First-principles data

formula, case, functional, remark, C_Q(⁷¹Ga) [MHz]
"InGaZnO4 (amorphous, low density, 4.75 g/cm³)", "Ga atom (bonded to 4 O; 3.97 Å from the defect) at an O vacancy holding two H (charge 0; as two H on metals; the missing O was bonded to 2 In and 1 Ga; nearest metals Ga at 1.7 Å, In at 2.0 Å, In at 2.4 Å, Ga at 3.3 Å and Zn at 3.8 Å)", HSE06 on r2SCAN geometries, such values missed their lab check; a learned potential made the glass, 18.9